DFT results

| Formula | Symmetry | Functional | Result | measured |
|---|---|---|---|---|
| CClPa2 | R-3m, no. 166 | r2SCAN+rVV10 | density 11.41 g/cm³; cohesive energy 6.72 eV/atom; states at Fermi level 0.96 per eV per atom | - |
| BaZrRuGeO | P4/nmm | r²SCAN | density 7.21 g/cm³; cohesive energy 5.65 eV/atom; states at Fermi level 0.338 per eV per atom | - |
| Fe3Al2 | Pmmm | r²SCAN | density 5.93 g/cm³; energy above competing phases 71 meV/atom; cohesive energy 4.40 eV/atom; states at Fermi level 0.63 per eV per atom | - |
| CuCdGaS3 | Cm | r²SCAN | density 4.58 g/cm³; energy above competing phases 28 meV/atom; cohesive energy 3.49 eV/atom | - |
| YPd | Pnma | r²SCAN | density 7.29 g/cm³; energy above competing phases -63 meV/atom; cohesive energy 5.03 eV/atom; states at Fermi level 0.66 per eV per atom | - |
| Ti2Ni5Pd | P3m1 | r²SCAN | density 8.55 g/cm³; energy above competing phases 41 meV/atom; cohesive energy 5.05 eV/atom; states at Fermi level 0.18 per eV per atom | - |
| BaFeMgO5Tb | P4mm, no. 99 | HSE06 | density 6.56 g/cm³; energy above competing phases 43 meV/atom | - |
| NdFe2Si2 | I4/mmm | r²SCAN | density 6.28 g/cm³; energy above competing phases -1 meV/atom; states at Fermi level 0.28 per eV per atom | - |
| Al4As3Sb | P6_3mc, no. 186 | r2SCAN+rVV10 | density 3.89 g/cm³; energy above competing phases 27 meV/atom; cohesive energy 3.86 eV/atom | - |
| SrPt5P3 | Cmcm | r²SCAN | density 12.27 g/cm³; energy above competing phases 133 meV/atom; cohesive energy 5.18 eV/atom; states at Fermi level 0.40 per eV per atom | - |
| KB3C2N2 | P-6 | r2SCAN+rVV10 | density 1.99 g/cm³; cohesive energy 6.39 eV/atom | - |
| Ag7B2GaPt10 | Cm, no. 8 | r²SCAN | density 15.27 g/cm³; energy above competing phases 97 meV/atom; cohesive energy 4.74 eV/atom; states at Fermi level 0.37 per eV per atom | - |
| Cs2AgScCl6 | Fm-3m | r2SCAN+rVV10 | density 3.75 g/cm³; energy above competing phases -19 meV/atom; cohesive energy 3.86 eV/atom | - |
| Ir2ZnGe | Fm-3m | PBEsol | density 15.87 g/cm³; energy above competing phases 65 meV/atom; states at Fermi level 0.33 per eV per atom | - |
| Na2Ni2Rh2AlSi3 | P4mm | r2SCAN+rVV10 | density 5.12 g/cm³; energy above competing phases 118 meV/atom; cohesive energy 4.67 eV/atom; states at Fermi level 0.41 per eV per atom | - |
| double perovskite strontium aluminum tantalate | - | PBEsol | density 6.79 g/cm³; energy above competing phases -63 meV/atom | - |
| Cu2BeSiTe3Se | P1 | r²SCAN | density 5.50 g/cm³; energy above competing phases 66 meV/atom; cohesive energy 3.47 eV/atom | - |
| RePd2 | P-3m1 | r²SCAN | density 15.05 g/cm³; energy above competing phases 97 meV/atom; cohesive energy 5.18 eV/atom; states at Fermi level 0.94 per eV per atom | - |
| barium carbonate | R3m, no. 160 | r2SCAN+rVV10 | density 4.55 g/cm³; energy above competing phases 18 meV/atom; cohesive energy 6.17 eV/atom | BaCO3 (witherite, Pnma): density 4.308 g/cm³ (calculated from unit cell) |
| Ta3Au2 | I4/mmm | optB86b-vdW | density 17.77 g/cm³; energy above competing phases -54 meV/atom; states at Fermi level 0.67 per eV per atom | - |
| LaNi2Rh3 | P6/mmm, no. 191 | r²SCAN | density 9.78 g/cm³; energy above competing phases 6 meV/atom; cohesive energy 5.29 eV/atom; states at Fermi level 0.94 per eV per atom | - |
| Ba4Pt2Se | R-3m | r2SCAN+rVV10 | density 6.28 g/cm³; cohesive energy 4.56 eV/atom; states at Fermi level 0.278 per eV per atom | - |
| GeN4SiW | R3m, no. 160 | r²SCAN | density 7.29 g/cm³; energy above competing phases 10 meV/atom; cohesive energy 5.78 eV/atom | - |
| FLa4O23W6 | P-1, no. 2 | HSE06 | density 6.44 g/cm³ | - |
| BaNbO6RbZr | F-43m, no. 216 | r²SCAN | density 5.94 g/cm³; energy above competing phases 7 meV/atom; cohesive energy 6.36 eV/atom | - |
| C5Ta4Yb2 | P-3m1, no. 164 | r²SCAN | density 12.82 g/cm³; energy above competing phases 39 meV/atom; cohesive energy 7.29 eV/atom; states at Fermi level 0.59 per eV per atom | - |
| MgZn2Cl6 | P-31m | r2SCAN+rVV10 | density 3.18 g/cm³; energy above competing phases 14 meV/atom; cohesive energy 3.13 eV/atom | - |
| Si7C7H | P-3m1, no. 164 | r2SCAN+rVV10 | density 3.04 g/cm³; energy above competing phases 27 meV/atom; cohesive energy 6.29 eV/atom | - |
| Hf2N2Po | Immm, no. 71 | r²SCAN | density 9.97 g/cm³; cohesive energy 6.40 eV/atom | - |
| B30Cd3CsMg6Ti11Zn | P31m, no. 157 | r²SCAN | density 4.05 g/cm³; energy above competing phases 58 meV/atom; cohesive energy 5.57 eV/atom; states at Fermi level 0.18 per eV per atom | - |
| Bi2In11Se16 | R-3m, no. 166 | r2SCAN+rVV10 | density 6.04 g/cm³; energy above competing phases 70 meV/atom; cohesive energy 3.23 eV/atom; states at Fermi level 0.30 per eV per atom | - |
| Ra2InPaO6 | P4/mmm | r²SCAN | density 8.89 g/cm³; energy above competing phases 27 meV/atom; cohesive energy 5.94 eV/atom | - |